Calculated properties

* Li2ZrGeN2O2 in Pmm2: r²SCAN+D3(BJ) electron effective mass m* 0.34 m_e
* LiGaS2 in I-42d: r²SCAN+SOC electron effective mass m* 0.37 m_e
* KTlZn2F6 in Fm-3m: GGA-PBEsol electron effective mass m* 0.70 m_e
* SrPH in R3m: LDA electron effective mass m* 0.38 m_e
* gallium tantalate (GaTaO4) in F-43m: r²SCAN+D3(BJ) electron effective mass m* 0.74 m_e
* ordered MgSe0.5Te0.5 in R-3m: GGA-PBEsol electron effective mass m* 0.24 m_e
* TiVBr6 in P-31m: r²SCAN+D3(BJ) (remark: doubtful) electron effective mass m* 1.28 m_e
* Ca2MnI6 in P-31m: rVV10 (remark: doubtful) electron effective mass m* 2.45 m_e